Computed values

A Zn atom (with a share of the trapped electrons; neighbours O at 2.10, 2.12, 2.15 and 2.20 Å; nearest metal In at 2.86 Å; 2.15 Å from the defect) at an O vacancy holding one H (charge -1; as H on metal; the missing O was bonded to 1 In, 1 Ga and 1 Zn; nearest metals In at 1.9 Å, Ga at 2.1 Å, Zn at 2.1 Å, Ga at 2.8 Å and Ga at 3.2 Å) in a-InGaZnO$_{4}$ was studied in LAK ΔSCF on r2SCAN geometries (remark: not checked against measurements; a learned potential made the glass; it may ionize in a larger cell; metals trap two of the electrons, and in HSE06 such forms are almost never as stable as charge +1; without the cell's charged background, about 0.2 eV higher per unit of positive charge), where its Zn 2p XPS binding energy shift vs. the mean over Zn atoms in the defect-free film equals -0.33 eV.